Computed values

Formula & Space group & Functional & Result \\
\hline
Ag₂PdCl₂F₂ & Cmce & r²SCAN shifted to the HSE06 gap & calculated onset above band gap 0.58 eV; onset of direct absorption at 10 per μm 3.49 eV; direct absorption at 589 nm 0.00 per μm; efficiency of an ideal solar cell 0.5 μm thick by direct absorption 4.1 % \\
FrAlPo₂ & C2/c & r²SCAN shifted to the HSE06 gap + spin-orbit coupling & calculated onset above band gap 0.20 eV; onset of direct absorption at 10 per μm 2.38 eV; direct absorption at 589 nm 3.7 per μm; efficiency of an ideal solar cell 0.5 μm thick by direct absorption 22.8 % \\
KCeMnTe3 & Cmcm & r²SCAN+rVV10 shifted to the HSE06 gap & calculated onset above band gap 0.15 eV; onset of direct absorption at 10 per μm 3.54 eV; direct absorption at 589 nm 0.00 per μm; efficiency of an ideal solar cell 0.5 μm thick by direct absorption 6.8 % \\
Ba2CoRuO6 & Cm & r²SCAN+U shifted to the HSE06 gap & calculated onset above band gap 0.18 eV; onset of direct absorption at 10 per μm 2.33 eV; direct absorption at 589 nm 1.0 per μm; efficiency of an ideal solar cell 0.5 μm thick by direct absorption 21.8 % \\
Mg₂TaNi₃Sb₃ & Cc & r²SCAN shifted to the HSE06 gap & calculated onset above band gap 0.53 eV; onset of direct absorption at 10 per μm 1.27 eV; direct absorption at 589 nm 39 per μm; efficiency of an ideal solar cell 0.5 μm thick by direct absorption 14.6 % \\
Cs₄MnS₄ & P4₂/nmc & r²SCAN+rVV10 shifted to the HSE06 gap & calculated onset above band gap 0.13 eV; onset of direct absorption at 10 per μm 1.94 eV; direct absorption at 589 nm 12 per μm; efficiency of an ideal solar cell 0.5 μm thick by direct absorption 23.2 % \\
KAgCl₄ & C2/c & r²SCAN+rVV10 shifted to the HSE06 gap & calculated onset above band gap 0.07 eV; onset of direct absorption at 10 per μm 2.20 eV; direct absorption at 589 nm 0.00 per μm; efficiency of an ideal solar cell 0.5 μm thick by direct absorption 18.6 % \\
FeIn₂Te₄ & I-4 & r²SCAN+rVV10 shifted to the HSE06 gap & calculated onset above band gap 0.36 eV; onset of direct absorption at 10 per μm 2.56 eV; direct absorption at 589 nm 5.8 per μm; efficiency of an ideal solar cell 0.5 μm thick by direct absorption 18.1 % \\
Pa₂MoO₆ & I4/mmm & r²SCAN shifted to the HSE06 gap & calculated onset above band gap 0.14 eV; onset of direct absorption at 10 per μm 1.03 eV; direct absorption at 589 nm 48 per μm; efficiency of an ideal solar cell 0.5 μm thick by direct absorption 17.6 % \\
RuAsTe & P2₁/c & r²SCAN shifted to the HSE06 gap & calculated onset above band gap 0.65 eV; onset of direct absorption at 10 per μm 1.51 eV; direct absorption at 589 nm 27 per μm; efficiency of an ideal solar cell 0.5 μm thick by direct absorption 14.1 % \\
CuZnMnSnSe₄ & I-4 & r²SCAN+rVV10 shifted to the HSE06 gap & calculated onset above band gap 0.17 eV; onset of direct absorption at 10 per μm 0.63 eV; direct absorption at 589 nm 20 per μm; efficiency of an ideal solar cell 0.5 μm thick by direct absorption 10.1 % \\
AgInZrTe₃ & P2₁/m & r²SCAN shifted to the HSE06 gap + spin-orbit coupling & calculated onset above band gap 0.10 eV; onset of direct absorption at 10 per μm 0.89 eV; direct absorption at 589 nm 42 per μm; efficiency of an ideal solar cell 0.5 μm thick by direct absorption 1.9 % \\
Li₂CaPuS₄ & I-4m2 & r²SCAN shifted to the HSE06 gap & calculated onset above band gap 0.20 eV; onset of direct absorption at 10 per μm 2.19 eV; direct absorption at 589 nm 7.7 per μm; efficiency of an ideal solar cell 0.5 μm thick by direct absorption 24.3 % \\
RbNaAgP & P2₁/m & r²SCAN+rVV10 shifted to the HSE06 gap & calculated onset above band gap 0.32 eV; onset of direct absorption at 10 per μm 2.00 eV; efficiency of an ideal solar cell 0.5 μm thick by direct absorption 20.4 % \\
Ba2MnS3 & Cmcm & r²SCAN+rVV10 shifted to the HSE06 gap & calculated onset above band gap 0.54 eV; onset of direct absorption at 10 per μm 3.40 eV; direct absorption at 589 nm 0.00 per μm; efficiency of an ideal solar cell 0.5 μm thick by direct absorption 2.7 % \\
RbIn₄I₅ & I4/m & r²SCAN+rVV10 shifted to the HSE06 gap & calculated onset above band gap 0.02 eV; onset of direct absorption at 10 per μm 2.86 eV; direct absorption at 589 nm 0.00 per μm; efficiency of an ideal solar cell 0.5 μm thick by direct absorption 18.6 % \\
Bi₄Te₅S & Cm & r²SCAN+rVV10 shifted to the HSE06 gap & calculated onset above band gap 0.32 eV; onset of direct absorption at 10 per μm 1.50 eV; direct absorption at 589 nm 80 per μm; efficiency of an ideal solar cell 0.5 μm thick by direct absorption 21.9 % \\
Lu3BiO3 & C2/m & r²SCAN shifted to the HSE06 gap & calculated onset above band gap 0.47 eV; onset of direct absorption at 10 per μm 1.49 eV; direct absorption at 589 nm 11 per μm; efficiency of an ideal solar cell 0.5 μm thick by direct absorption 10.2 % \\
TiSnTe6 & C2/m & r²SCAN+rVV10 shifted to the HSE06 gap & calculated onset above band gap 0.15 eV; onset of direct absorption at 10 per μm 1.07 eV; direct absorption at 589 nm 54 per μm; efficiency of an ideal solar cell 0.5 μm thick by direct absorption 18.4 % \\
CaPdF5 & Immm & r²SCAN shifted to the HSE06 gap & calculated onset above band gap 0.27 eV; onset of direct absorption at 10 per μm 2.53 eV; direct absorption at 589 nm 0.00 per μm; efficiency of an ideal solar cell 0.5 μm thick by direct absorption 11.7 % \\
beta-bismuth monoiodide & - & r²SCAN+rVV10 shifted to the HSE06 gap & calculated onset above band gap 0.05 eV; onset of direct absorption at 10 per μm 2.06 eV; direct absorption at 589 nm 11 per μm; efficiency of an ideal solar cell 0.5 μm thick by direct absorption 29.0 % \\
KCuNiF₆ & Ima2 & r²SCAN+U shifted to the HSE06 gap & calculated onset above band gap 0.07 eV; onset of direct absorption at 10 per μm 2.32 eV; direct absorption at 589 nm 2.6 per μm; efficiency of an ideal solar cell 0.5 μm thick by direct absorption 22.9 % \\
RbIrTe₂ & R-3m & r²SCAN shifted to the HSE06 gap + spin-orbit coupling & calculated onset above band gap 0.12 eV; onset of direct absorption at 10 per μm 1.88 eV; direct absorption at 589 nm 21 per μm; efficiency of an ideal solar cell 0.5 μm thick by direct absorption 28.1 % \\
Ta₂MoO₆ & P-31m & r²SCAN+U shifted to the HSE06 gap & calculated onset above band gap 0.38 eV; onset of direct absorption at 10 per μm 1.48 eV; direct absorption at 589 nm 9.2 per μm; efficiency of an ideal solar cell 0.5 μm thick by direct absorption 19.8 % \\